[HSE06] Ba2BiSbO6 [#148] (remark: doubtful: it includes the strain energy of another functional's geometry): formation energy = -2.10 eV/atom